Calculated properties

crystal; space group; system; theory; remark; Y 3d BE shift referenced to the yttrium-on-hafnium defect with charge -1 [eV]
HfZrO4 (hafnium zirconium oxide); Pc, #7; complex formed by a La atom occupying a Hf lattice site and an Y atom occupying a Hf lattice site, polar orthorhombic phase, Hf and Zr in alternate (001) planes, charge 0, atom: Y with 8 O at 2.10 to 2.60 Å, part of the defect; HSE06 ΔSCF on r²SCAN geometries; such values missed their lab check, which had only other elements; 0.26